Sn2CuSb3 in No. 9, In replacing Sn (InSn) (site 2 of 2), 1 in 12 by hybrid DFT (HSE06) -> N(E) within ~0.4 eV of EF 0.151 states/eV per atom
WSi2C3 in P3m1, neutral H interstitial, 24-atom cell by HSE12s -> N(E) within ~0.4 eV of EF 0.198 states/eV per atom
Ni15Sn4Sb in P4/mmm by DFT-LDA (remark: doubtful: the average over energy may be far from the value at the Fermi level itself, and can even change the other way) -> N(E) within ~0.4 eV of EF 0.644 states/eV per atom
InAuPt2La3Mg2 in No. 38, neutral La self-interstitial (La_i), 36-atom cell by r2SCAN+SOC -> N(E) within ~0.4 eV of EF 0.608 states/eV per atom
Pt5SSe4Te5 in No. 156, neutral Te vacancy (VTe) (site 4 of 5), 45-atom cell by MGGAC -> N(E) within ~0.4 eV of EF 0.301 states/eV per atom
In4Cu5Ni3 in No. 164 by r2SCAN+rVV10 -> N(E) within ~0.4 eV of EF 0.401 states/eV per atom
WZn6 in Fm-3m, Cr substituting for W, 1 in 4 by DFT (r2SCAN) (remark: doubtful) -> N(E) within ~0.4 eV of EF 0.271 states/eV per atom, total magnetization of the cell 2.103 μB
NbIr in P4/mmm, As substituting for Ir, 1 in 16 by DFT-LDA -> N(E) within ~0.4 eV of EF 0.770 states/eV per atom
Rh4ScLa2Si3 in No. 21, Cu replacing Rh (CuRh) (site 2 of 3), 1 in 12 by DFT (r2SCAN) -> N(E) within ~0.4 eV of EF 0.594 states/eV per atom
Au2Mg2Ca in No. 10, Ag replacing Au (AgAu), 1 in 12 by MGGAC -> N(E) within ~0.4 eV of EF 0.436 states/eV per atom
SnGe5 in No. 25, neutral Ge vacancy (VGe) (site 7 of 7), 24-atom cell by DFT (r2SCAN) -> N(E) within ~0.4 eV of EF 0.256 states/eV per atom
CuCo4Nb in No. 216, Ir replacing Co (IrCo), 1 in 16 by DFT (PBEsol) -> N(E) within ~0.4 eV of EF 1.228 states/eV per atom, spin polarization around the Fermi energy -44.77 %, total magnetization of the cell 10.63 μB, max. atomic spin moment ms 0.856 μB
Pd2AgSn in Fm-3m, Ni substituting for Pd, 25% Ni by hybrid DFT (HSE06) -> N(E) within ~0.4 eV of EF 0.339 states/eV per atom
Zn4MgCa2Ge3 in No. 115, neutral Mg on the Ca site (MgCa), 30-atom cell by hybrid DFT (HSE06) -> N(E) within ~0.4 eV of EF 0.174 states/eV per atom
NiNbHfSi2 in No. 12, Mn replacing Ni (MnNi), 1 in 6 by DFT-LDA -> N(E) within ~0.4 eV of EF 0.536 states/eV per atom
PtZrSi2 in No. 63 by HISS -> N(E) within ~0.4 eV of EF 0.177 states/eV per atom
Ga2NbTa2 in No. 127, W replacing Ta (WTa), 1 in 12 by mBEEF -> N(E) within ~0.4 eV of EF 0.352 states/eV per atom
Sn3AuCa3Ge2 in No. 157 by N12 -> N(E) within ~0.4 eV of EF 0.415 states/eV per atom
Al3CoHf2 in No. 194 by DFT (PBEsol) -> N(E) within ~0.4 eV of EF 0.868 states/eV per atom, spin polarization around the Fermi energy 0.41 %, max. atomic spin moment ms 0.591 μB
Ta2Sr3O7 in No. 139 by DFT (PBEsol) -> N(E) within ~0.4 eV of EF 0.218 states/eV per atom
Ag2ZnAsS4 in I-4 by r2SCAN+SOC (remark: doubtful: the cell's symmetry or starting geometry may have kept it from a lower structure) -> N(E) within ~0.4 eV of EF 0.303 states/eV per atom
dihafnium sulfide (Hf2S) in No. 194, Sb replacing Hf (SbHf), 1 in 16 by r2SCAN+rVV10 -> N(E) within ~0.4 eV of EF 0.439 states/eV per atom
Bi2Te3-type In2Te3 in R-3m, Sb substituting for In, 1 in 14 by MS-B86bl (remark: doubtful: the cells may differ in a second way, such as a distortion that only some of them made, so their differences needn't come from the stated change) -> N(E) within ~0.4 eV of EF 0.173 states/eV per atom
Al2Pd4TiHf in No. 187, Si replacing Al (SiAl), 1 in 8 by HSE12s -> N(E) within ~0.4 eV of EF 0.428 states/eV per atom
Au4Ag in I4/m, Zn substituting for Ag, 25% Zn by r2SCAN-L -> N(E) within ~0.4 eV of EF 0.284 states/eV per atom
MgSc2In in Pmmm, neutral Sc vacancy, 32-atom cell by DFT (r2SCAN) -> N(E) within ~0.4 eV of EF 0.856 states/eV per atom
Ag3Au in No. 12, neutral Ag vacancy (VAg) (next to 8 Ag and 4 Au), 36-atom cell by vdW-DF-C09 -> N(E) within ~0.4 eV of EF 0.267 states/eV per atom
Nb2TaC2 in No. 166, Sc replacing Nb (ScNb), 1 in 14 by DFT (PBEsol) -> N(E) within ~0.4 eV of EF 0.365 states/eV per atom
Ti3LiO6 in No. 146, neutral Li on the Ti site (LiTi) (site 3 of 3), 40-atom cell by hybrid DFT (HSE06) -> N(E) within ~0.4 eV of EF 0.096 states/eV per atom, spin polarization around the Fermi energy 76.61 %, total magnetization of the cell 1 μB, max. atomic spin moment ms 0.146 μB
SnIn2Ag5 in No. 47, neutral Ag vacancy (VAg) (site 2 of 4), 32-atom cell by DFT (r2SCAN) (remark: doubtful: the k-mesh, or the interpolation on it, may be too coarse) -> N(E) within ~0.4 eV of EF 0.321 states/eV per atom
Sn4Ni3Pt2 in No. 156, neutral Ni on the Pt site (NiPt) (8-fold site), 36-atom cell by r2SCAN+rVV10 -> N(E) within ~0.4 eV of EF 0.431 states/eV per atom
L12 SnNi3 in No. 221 by DFT (r2SCAN) -> N(E) within ~0.4 eV of EF 0.775 states/eV per atom